Simulation summary

B11 TiAu (P4/nmm), Pb substituting for Au, 1 in 16 by r2SCAN+SOC (remark: doubtful: the average over energy may be far from the value at the Fermi level itself, and can even change the other way) → electronic DOS in a window of about ±0.4 eV centered on the Fermi energy 0.526 states/eV per atom
Sr6Te4SSe (C2/m) by HSE12s → calculated E_g 2.4 eV
FeCo3Ni2 (#156) by PBEsol → lowest Γ-point phonon frequency excluding acoustic modes (imaginary reported as negative) 66.37 cm⁻¹
Pb3SnTe4 (#65), Se-on-Te substitution (next to 4 Pb and 2 Sn), 1-in-16 replacement by r2SCAN (remark: doubtful: the cells may differ in a second way, such as a distortion that only some of them made, so their differences needn't come from the stated change) → length of lattice vector a 9.241 Å, length of lattice vector b 12.95 Å, lattice parameter c 4.568 Å, doped-site bond distance d_avg, averaged over the 6 nearest neighbours 3.175 Å, change in cell volume per atom -0.241 %